First-principles data

W_Hf–Zr_Hf in monoclinic hafnia (P2₁/c) (charge 0, spin 1, about C1 symmetry, nucleus: Hf with 7 O at 2.05 to 2.24 Å, 3.42 Å from the atom with the most spin) was studied in DD-PBE0 on HSE06 geometries, where its integrated spin magnetization in the atom's Voronoi volume equals 0.004 electrons.